Within r2SCAN+rVV10, a neutral N atom on Si's site in H-saturated Si(001)-(2×1) with in-plane strain εxx = εyy = −3.0% (2.22 nm² cell) (remark: this method missed its lab check) is found to have a segregation energy from the ninth atomic layer to the top atomic layer, with that site's H gone to the gas as ½ H2 (negative if favourable) of -1.39 eV.